Compound; Symmetry; Theory; Remark; Magnetization M [μ_B/atom]
Sc2AsS; P4/nmm; r2SCAN; -; 0.00
Cd2P3Cl; C2/c; r2SCAN+rVV10; -; 0.00
MgGa3Te4; P-3m1; r2SCAN; -; 0.00
Pr2IrAg; P2_1/m; r2SCAN; 4f moments left out; 0.00
CaPbBi2Mn4Al2O16; P1; r2SCAN+U+rVV10; -; 0.00
CsAcTa2O7; P4/mmm; r2SCAN; -; 0.00
Er8Os5Ag3; Pm-3m; r2SCAN; 4f moments left out; 0.00
NaAl7Cr7Sb8TeO48; Cmm2; r2SCAN+U; the magnetic order is undecided; 0.19
RaTe; Pm-3m; r2SCAN+rVV10; -; 0.00
Rb(HNO3)2(NO3); P1; r2SCAN+rVV10; -; 0.00
NaLaCdTeO6; Pc; HSEsol; -; 0.00
Na2BaCuGaSi3; Pmn2_1; r2SCANh; -; 0.00
LaB6; Pm-3m; r2SCAN; -; 0.00
BaLa6ThAs7S; P4/mmm; r2SCAN+rVV10; -; 0.00
Ca3MgSi4O12; Ia-3; r2SCAN; -; 0.00
GdWN3; Pna2_1; r2SCAN; -; 0.00
LaPd2; P4/nmm; r2SCAN; -; 0.00
Zn2Al2S5; I-4m2; r2SCAN; -; 0.00
Cs5Nb12O32; Cm; r2SCAN; -; 0.00
Ni2Ir3Pt3; P4/mmm; r2SCAN; the magnetic order is undecided; 0.35
AgMgGaTe3; Cm; r2SCAN+rVV10; -; 0.00
half-Heusler MnPdTe; -; r2SCAN; -; 0.00
Rb3Ag2H4I4F5; P-42m; r2SCAN; -; 0.00
Ta2Mo2O11; R-3m; r2SCAN; -; 0.00